r2SCAN+rVV10 run on a-SiO2, 1.4 free OH per square nanometre, ligand transfer O* + PF5 → O-PF4* + F*, which hands F to a top Si atom (originally bonded to 4 O), 1.45 nm² cell (remark: one patch of a glass that a learned potential made; the site is in a strained three-membered ring; the surface is metastable, as it has a lower form) finished: F-Si separation at the saddle point (bond formed in the reaction) = 1.89 Å, P-O separation at the saddle point (bond formed in the reaction) = 1.72 Å, P-F separation at the saddle point (bond broken in the reaction) = 1.79 Å, lower bound on the imaginary frequency of the transition state = 127 cm-1